formula  system  theory  remark  net growth per cycle of ruthenium at a deposition temperature of 200 °C [atoms/nm²]
thermal atomic layer deposition of ruthenium on Ru(0001) with (ethylbenzene)(1,3-butadiene)ruthenium (EBBDRu) followed by O$_{2}$ and then NH$_{3}$  doses: 10 Pa for 2 s then 100 Pa for 10 s then 100 Pa for 10 s, with 5 s purges, PhEt: ethylbenzene  a mean-field microkinetic model on rev-vdW-DF2 (worse than guessing on published processes)  this model missed its lab check; the precursor already loosens a ligand as it lands; the model has no sink for the precursor's carbon, so any that stays limits growth; no growth of Ru, with solid RuO2 favoured; that may be false, as this functional puts deposition too far uphill; the lack of growth may be false, as a ligand can't leave in the model  0.00